PBEsol+D3 run on SbAsTe3 [Pnma, #62], 2D sheet, number of layers: 3 finished: EA = 4.00 eV
PET-OMAD-S (machine-learned potential) run on ordered Hf0.5Ti0.5C [Pmmn, #59] finished: lowest optical-branch frequency at the BZ center (negative for an imaginary mode) = 141.9 cm-1
PBEsol run on CdSnS2 [P4/mmm, #123], neutral Cd self-interstitial, 32 atoms/cell finished: electronic density of states near the Fermi level (within about 0.4 eV) = 0.196 states/eV per atom
HSE06 run on Mg3MoN3 [Cmcm] finished: calculated HOMO-LUMO gap = 0.000 eV
vdW-DF-cx run on ZnGaNO [Pmc21, #26] finished: V/N = 11.9 Å³ per atom
HSE12s run on PbMn2O6 [P-31m, #162], (11-20) surface plane, slab thickness = 9.8 Å (remark: not the ground state) finished: highest spin magnetic moment among all atomic sites = 2.776 μB
optPBE-vdW run on ScTi4In5 [P4/mmm, #123], (101) surface plane, slab thickness = 11.9 Å finished: calculated bandgap = 0.00 eV
PET-MAD-S 1.6 (machine-learned potential) run on La6PS5 [C2/m, #12], (010) surface plane, slab thickness = 12.4 Å finished: γ_surf = 1.08 J/m²
PBEsol+DMFT run on ScFe4P2 [P42/mnm, #136], Cu-on-Fe substitution, substitution level 1/16 finished: max. long-lived d moment (PM state) = 1.321 μB, largest instantaneous d-shell magnetic moment = 2.119 μB
r2SCAN run on TaMn4Al3 [P4/mmm], (110) surface, 6.3 Å film finished: nearest-neighbor distance averaged over all atoms = 2.588 Å, extent of the slab's atomic coordinates along the surface normal = 4.710 Å, separation of the closest pair of atoms = 2.575 Å
MS0 run on TlO4Br [Pnma, #62], (001) surface plane, slab thickness = 3.8 Å finished: EA = 3.61 eV
HSE12s run on LaPdGeP [P4/nmm, #129], (100) surface plane, slab thickness = 6.2 Å (remark: doubtful: it includes the strain energy of another functional's geometry) finished: γ_surf = 1.22 J/m²
MGGAC run on AgTlO2 [R-3m, #166], (11-20) surface plane, slab thickness = 8.6 Å finished: calculated bandgap = 0.24 eV
BEEF-vdW run on TaNbInC [P-6m2, #187] finished: electronic density of states near the Fermi level (within about 0.4 eV) = 0.429 states/eV per atom
PBEsol run on rhombohedral neodymium oxyfluoride [R-3m, #166], (11-20) surface plane, slab thickness = 3.9 Å finished: EA = 2.97 eV
LDA run on PbSn3S4 [Pm, #6], neutral Pb self-interstitial, 32-site supercell, all Δμ = 0 relative to the elemental phases (remark: doubtful: it includes the strain energy of another functional's geometry) finished: formation energy E_f = 2.36 eV
PBEsol run on Zn7S5Te2 [P1, #1], P-on-S substitution (site 3 of 5), substitution level 1/10 (remark: doubtful) finished: energy of substitution = 1.75 eV
mBEEF run on Pt2PdB [Cmcm, #63], (100) surface plane, slab thickness = 8.4 Å (remark: doubtful: the cell, or its vacuum, may be too small for this result) finished: work function = 5.29 eV
optB88-vdW run on V3Cu [Cmmm] finished: electronic density of states near the Fermi level (within about 0.2 eV) = 0.929 states/eV per atom, avg. Fermi velocity v_F = 3.242 10⁵ m/s
r2SCAN run on Ca3AuIn3Ge2 [P31m, #157], neutral In vacancy, 27-site supercell, all Δμ = 0 relative to the elemental phases finished: formation energy E_f = 1.11 eV
r2SCAN+D3(BJ) run on NbWCl8 [C2, #5] finished: average nearest-neighbor distance around W (CN = 7) = 2.439 Å, average nearest-neighbor distance around Nb (CN = 7) = 2.484 Å
PBEsol run on NpRh2Ge2 [I4/mmm, #139] finished: electronic density of states near the Fermi level (within about 0.2 eV) = 1.828 states/eV per atom, degree of spin polarisation around E_F = 75.10 %, highest spin magnetic moment among all atomic sites = 3.631 μB
r2SCAN+D3(BJ)-ATM run on RaMg2S3 [Immm, #71], Bi-on-S substitution (6-fold site), substitution level 1/27 finished: calculated maximum gap around the Fermi energy = 1.059 eV, calculated HOMO-LUMO gap = 0.532 eV
PBEsol run on Sr4IrO6 [R-3c, #167], Ag-on-Ir substitution, substitution level 1/4 finished: energy of substitution = 2.52 eV
PBEsol+DMFT run on HfZr4MoN6 [P3m1], Pb substituting for Zr (site 1 of 4), 1 in 16 finished: max. long-lived d moment (PM state) = 0.195 μB, largest instantaneous d-shell magnetic moment = 1.701 μB
LDA run on Co2Pt2NiAl5 [Amm2, #38] finished: calculated bandgap = 0.00 eV
HSE06 run on Pb4SnSe2Te3 [Cm, #8], (010) surface plane, slab thickness = 8.9 Å finished: nearest-neighbor distance averaged over all atoms = 2.918 Å, extent of the slab's atomic coordinates along the surface normal = 7.206 Å, separation of the closest pair of atoms = 2.748 Å
r2SCAN run on Mg4Zn3 [P6/mmm, #191], In-on-Mg substitution (14-fold site), substitution level 1/24 finished: energy of substitution = 0.18 eV
r2SCAN+rVV10 run on Bi2S2Te [R-3m, #166], 2D sheet, number of layers: 1 finished: EA = 4.82 eV
PBEsol run on AlB2P3 [P3m1, #156], neutral Al vacancy (site 2 of 2), 36 atoms/cell finished: electronic density of states near the Fermi level (within about 0.4 eV) = 0.138 states/eV per atom
optB86b-vdW run on Ca4La2As3O2 [I4/mmm, #139], neutral O self-interstitial, 44-site supercell, all Δμ = 0 relative to the elemental phases (remark: doubtful: it includes the strain energy of another functional's geometry) finished: formation energy E_f = -5.31 eV
MACE-MPA-0 (machine-learned potential) run on Nb4NiInC2 [P-6m2] finished: bulk modulus K = 165 GPa